| Crystal | Space group | System | Functional | Remark | Result |
|---|---|---|---|---|---|
| hexagonal niobium diselenide | P63/mmc | palladium substitutional on niobium (site 2 of 2), site fraction 1/16 | rVV10 | - | density of states within about 0.4 eV of the Fermi level 0.556 states/eV per atom |
| tetragonal VAgGa | P4/nmm | - | HSE06 hybrid DFT | - | density of states within about 0.4 eV of the Fermi level 0.309 states/eV per atom |
| BaPtGaSnGe | Aem2 | - | DFT-LDA | - | density of states within about 0.4 eV of the Fermi level 0.365 states/eV per atom |
| Nb4AuZnC2 | P-6m2 | neutral Nb vacancy (site 2 of 2), 32-atom cell | r2SCAN meta-GGA | - | density of states within about 0.4 eV of the Fermi level 0.507 states/eV per atom |
| cubic ScAgZn2 | Fm-3m | neutral antisite scandium on the silver sublattice, supercell size: 32 atoms | r2SCAN-L | - | density of states within about 0.4 eV of the Fermi level 0.440 states/eV per atom |
| tetragonal RuCuAl4 | I4/mmm | cobalt substitutional on ruthenium, site fraction 1/4 | DFT-LDA | - | density of states within about 0.4 eV of the Fermi level 0.475 states/eV per atom |
| Pt2CuAl3 | P-4m2 | - | HSE06 hybrid DFT | - | density of states within about 0.4 eV of the Fermi level 0.319 states/eV per atom |
| monoclinic Hf8C3N4 | C2/m | germanium substitutional on carbon (site 1 of 2), site fraction 1/6 | DFT (PBEsol) | - | density of states within about 0.4 eV of the Fermi level 0.259 states/eV per atom |
| orthorhombic Cu2FeGeSe4 | Fmm2 | aluminum substitutional on germanium, site fraction 1/4 | DFT (PBEsol) | - | density of states within about 0.4 eV of the Fermi level 0.425 states/eV per atom; net spin moment of the cell 0.002 μB; largest spin moment on one atom 3.080 μB |
| cubic Fe3Ga | Pm-3n | manganese substitutional on iron, site fraction 1/24 | DFT (PBEsol) | - | density of states within about 0.4 eV of the Fermi level 0.779 states/eV per atom; spin polarisation near the Fermi level 1.48 %; net spin moment of the cell 50.84 μB; largest spin moment on one atom 2.256 μB |
| orthorhombic Sc5Co2Ag | Fmmm | - | HSE12s | - | density of states within about 0.4 eV of the Fermi level 0.770 states/eV per atom |
| Ta3NbCo8 | P-4m2 | neutral Ta vacancy (next to 12 Co and 4 Ta), 24-atom cell | r2SCAN+rVV10 | - | density of states within about 0.4 eV of the Fermi level 1.046 states/eV per atom; spin polarisation near the Fermi level -13.88 %; net spin moment of the cell 23.81 μB; largest spin moment on one atom 1.603 μB |
| rhombohedral BaZrP2 | R-3m | neutral vacant barium site, supercell size: 28 atoms | HSE06 hybrid DFT | - | density of states within about 0.4 eV of the Fermi level 0.286 states/eV per atom |
| TiTaNiAu | P4mm | Cu substituting for Ni, 1 in 8 | SOGGA11 | - | density of states within about 0.4 eV of the Fermi level 0.542 states/eV per atom |
| CaTaPd6 | P4/mmm | In substituting for Pd (next to 4 Ca and 8 Pd), 1 in 24 | HSE06 hybrid DFT | doubtful | density of states within about 0.4 eV of the Fermi level 0.132 states/eV per atom |
| orthorhombic RhPt5In2 | Pbam | neutral antisite platinum on the rhodium sublattice, supercell size: 32 atoms | r2SCAN meta-GGA | - | density of states within about 0.4 eV of the Fermi level 0.719 states/eV per atom |
| hexagonal Ba2Sr3InGa5 | P-6m2 | cadmium substitutional on gallium (3-fold site), site fraction 1/20 | DFT (PBEsol) | - | density of states within about 0.4 eV of the Fermi level 0.584 states/eV per atom |
| rhombohedral SrZrPI | R3m | calcium substitutional on strontium, site fraction 1/7 | DFT (PBEsol) | doubtful: the average over energy may be far from the value at the Fermi level itself, and can even change the other way | density of states within about 0.4 eV of the Fermi level 0.578 states/eV per atom |
| tetragonal CsAgCl3 | I4/mmm | neutral vacant silver site (6-fold site), supercell size: 40 atoms | r2SCAN-L | - | density of states within about 0.4 eV of the Fermi level 0.284 states/eV per atom |
| LaAu2Ge2 | P4/nmm | neutral La-on-Au antisite (5-fold site), 30-atom cell | HSE06 hybrid DFT | - | density of states within about 0.4 eV of the Fermi level 0.295 states/eV per atom |
| triclinic Ir2Cu2S5O | P1 | - | optPBE-vdW | - | density of states within about 0.4 eV of the Fermi level 0.604 states/eV per atom |
| rhombohedral Ni3AuSb8 | R-3 | - | r2SCAN+rVV10 | - | density of states within about 0.4 eV of the Fermi level 0.362 states/eV per atom |
| bcc niobium | - | substitutional iron, site fraction 1/32 | optPBE-vdW | - | density of states within about 0.4 eV of the Fermi level 1.367 states/eV per atom |
| tetragonal BaNi2Ga2 | I4/mmm | - | r2SCAN meta-GGA | - | density of states within about 0.4 eV of the Fermi level 0.644 states/eV per atom |
| monoclinic TiV5 | C2/m | zirconium substitutional on titanium, site fraction 1/4 | DFT (PBEsol) | - | density of states within about 0.4 eV of the Fermi level 1.580 states/eV per atom |
| orthorhombic Y4As3Sb | Cmmm | tellurium substitutional on antimony, site fraction 1/4 | mBEEF | - | density of states within about 0.4 eV of the Fermi level 0.114 states/eV per atom |
| tetragonal RuAuZn2 | P4/mmm | neutral vacant gold site, supercell size: 32 atoms | r2SCAN+SOC | - | density of states within about 0.4 eV of the Fermi level 0.422 states/eV per atom |
| monoclinic TiNbCo4 | C2/m | neutral vacant niobium site, supercell size: 36 atoms | HSE12s | - | density of states within about 0.4 eV of the Fermi level 0.744 states/eV per atom |
| triclinic Sn2GeSi11 | P1 | arsenic substitutional on tin (next to 2 Si and 2 Sn), site fraction 1/4 | DFT (PBEsol) | - | density of states within about 0.4 eV of the Fermi level 0.184 states/eV per atom |
| rhombohedral ScZrN2 | R-3m | - | r2SCAN meta-GGA | - | density of states within about 0.4 eV of the Fermi level 0.225 states/eV per atom |
| ThSi2-type yttrium disilicide | - | hafnium substitutional on yttrium, site fraction 1/10 | rev-vdW-DF2 | - | density of states within about 0.4 eV of the Fermi level 0.421 states/eV per atom |
| tetragonal Ca2CoNiO2 | I-42m | - | HSE06 hybrid DFT | - | density of states within about 0.4 eV of the Fermi level 0.076 states/eV per atom; spin polarisation near the Fermi level -87.52 %; largest spin moment on one atom 1.207 μB |